hexagonal Co1 Cu2 Pd1 (P-6m2), pair: Cu Pd
functional: a learned potential
minimum ΔE_swap for one atom pair (MLIP energies and geometries, no DFT relaxation): -0.43 eV
ΔE of the lowest-energy other atomic arrangement vs. the reference crystal by machine-learning force field (minimal cells, or any cell if clearly more stable than the reference, MLFF-relaxed and not DFT-relaxed): -59 meV per atom

tetragonal Ge2 O6 Pt1 (P42/mnm), pair: Ge Pt
functional: a learned potential
minimum ΔE_swap for one atom pair (MLIP energies and geometries, no DFT relaxation): 0.08 eV
ΔE of the lowest-energy other atomic arrangement vs. the reference crystal by machine-learning force field (minimal cells, or any cell if clearly more stable than the reference, MLFF-relaxed and not DFT-relaxed): 0.0 meV per atom

orthorhombic Ca1 Cu1 O6 Pt2 (Cmmm), pair: Ca Cu
functional: a learned potential
minimum ΔE_swap for one atom pair (MLIP energies and geometries, no DFT relaxation): 2.03 eV
ΔE of the lowest-energy other atomic arrangement vs. the reference crystal by machine-learning force field (minimal cells, or any cell if clearly more stable than the reference, MLFF-relaxed and not DFT-relaxed): 150 meV per atom

rhombohedral Al4 As7 Ga2 Li1 Sn1 (R3m), pair: Al Ga
functional: a learned potential
minimum ΔE_swap for one atom pair (MLIP energies and geometries, no DFT relaxation): 0.03 eV
ΔE of the lowest-energy other atomic arrangement vs. the reference crystal by machine-learning force field (minimal cells, or any cell if clearly more stable than the reference, MLFF-relaxed and not DFT-relaxed): 0.0 meV per atom

tetragonal S1 Sc2 Si1 (I41/amd), pair: S Si
functional: a learned potential
minimum ΔE_swap for one atom pair (MLIP energies and geometries, no DFT relaxation): 0.31 eV
ΔE of the lowest-energy other atomic arrangement vs. the reference crystal by machine-learning force field (minimal cells, or any cell if clearly more stable than the reference, MLFF-relaxed and not DFT-relaxed): 8 meV per atom

orthorhombic Ir2 Rh1 Sn3 (Amm2), pair: Ir Rh
functional: a learned potential
minimum ΔE_swap for one atom pair (MLIP energies and geometries, no DFT relaxation): 0.00 eV
ΔE of the lowest-energy other atomic arrangement vs. the reference crystal by machine-learning force field (minimal cells, or any cell if clearly more stable than the reference, MLFF-relaxed and not DFT-relaxed): -1 meV per atom

tetragonal Re1 Si4 Ta1 (P4/mmm), pair: Re Ta
functional: a learned potential
minimum ΔE_swap for one atom pair (MLIP energies and geometries, no DFT relaxation): -0.26 eV
ΔE of the lowest-energy other atomic arrangement vs. the reference crystal by machine-learning force field (minimal cells, or any cell if clearly more stable than the reference, MLFF-relaxed and not DFT-relaxed): -17 meV per atom

LiGa2Ge2 (I-42d), pair: Ga Ge
functional: a learned potential
minimum ΔE_swap for one atom pair (MLIP energies and geometries, no DFT relaxation): 0.06 eV
ΔE of the lowest-energy other atomic arrangement vs. the reference crystal by machine-learning force field (minimal cells, or any cell if clearly more stable than the reference, MLFF-relaxed and not DFT-relaxed): 5 meV per atom

orthorhombic Al1 Cu4 Si1 (Amm2), pair: Al Si
functional: a learned potential
minimum ΔE_swap for one atom pair (MLIP energies and geometries, no DFT relaxation): 0.04 eV
ΔE of the lowest-energy other atomic arrangement vs. the reference crystal by machine-learning force field (minimal cells, or any cell if clearly more stable than the reference, MLFF-relaxed and not DFT-relaxed): -6 meV per atom

Li2PdAg2 (R-3m), pair: Ag Pd
functional: a learned potential
minimum ΔE_swap for one atom pair (MLIP energies and geometries, no DFT relaxation): 0.05 eV
ΔE of the lowest-energy other atomic arrangement vs. the reference crystal by machine-learning force field (minimal cells, or any cell if clearly more stable than the reference, MLFF-relaxed and not DFT-relaxed): 42 meV per atom

monoclinic Ag2 S1 Te1 Tl2 (P21/m), pair: S Te
functional: a learned potential
minimum ΔE_swap for one atom pair (MLIP energies and geometries, no DFT relaxation): 0.03 eV
ΔE of the lowest-energy other atomic arrangement vs. the reference crystal by machine-learning force field (minimal cells, or any cell if clearly more stable than the reference, MLFF-relaxed and not DFT-relaxed): 6 meV per atom

Rh8ZnSi3 (Pm), pair: Si Zn
functional: a learned potential
minimum ΔE_swap for one atom pair (MLIP energies and geometries, no DFT relaxation): -0.03 eV
ΔE of the lowest-energy other atomic arrangement vs. the reference crystal by machine-learning force field (minimal cells, or any cell if clearly more stable than the reference, MLFF-relaxed and not DFT-relaxed): -5 meV per atom

trigonal As8 Mo3 Te8 W1 (P3m1), pair: Mo W
functional: a learned potential
minimum ΔE_swap for one atom pair (MLIP energies and geometries, no DFT relaxation): 0.00 eV
ΔE of the lowest-energy other atomic arrangement vs. the reference crystal by machine-learning force field (minimal cells, or any cell if clearly more stable than the reference, MLFF-relaxed and not DFT-relaxed): 0.0 meV per atom